| Compound | Space group | Functional | Result |
|---|---|---|---|
| Bi2TeO6 | P21/c, monoclinic | r²SCAN | net magnetization 0.00 μB/atom |
| Nb4TaSi2B | Fmmm, orthorhombic | GGA-PBE | heat of formation -0.65 eV atom⁻¹ |
| HgRb2Cl4 | Ama2, orthorhombic | r2SCAN+rVV10 | heat of formation -1.68 eV atom⁻¹ |
| Ta2Cs3Te6 | C222, orthorhombic | r²SCAN | electronic DOS at the Fermi energy normalised by its emptier-side mean 0.29; average density of states on the emptier side 0.46 per eV per atom |
| CdBa2As2 | Cmc21, orthorhombic | r2SCANh | net magnetization 0.00 μB/atom |
| pyrochlore Hf2Gd2O7 | - | r²SCAN | heat of formation -3.80 eV atom⁻¹ |
| TiZrRa2O6 | Amm2, orthorhombic | PBEsol, quasi-harmonic to first order | αL (directional mean, 300 K, PBEsol) 9.0 ppm/°C; mean linear CTE (300–1000 K, PBEsol) 9.8 ppm/°C; PBEsol Grüneisen parameter γ at room temperature 1.46; thermal pressure coefficient αK_T at room temperature (PBEsol) 3.48 MPa/K |
| Heusler GaNbRu2 | - | r²SCAN | density 10.38 g cm⁻³; energy relative to competing phases -202 meV atom⁻¹; cohesive energy of the solid 6.05 eV atom⁻¹ |
| Sn6NiSc2 | Cmmm, orthorhombic | r²SCAN | density 7.09 g cm⁻³; energy relative to competing phases 8 meV atom⁻¹; cohesive energy of the solid 3.95 eV atom⁻¹; density of states at the Fermi energy 0.31 per eV per atom |
| La2CoCuI | P-6m2 | r²SCAN | V/N 26.9 A^3/atom |
| TaCsF6 | P63/mmc, hexagonal | HSE06 | heat of formation -3.42 eV atom⁻¹ |
| Sr3Cr2O8 | C2 | r2SCAN+U | heat of formation -2.67 eV atom⁻¹ |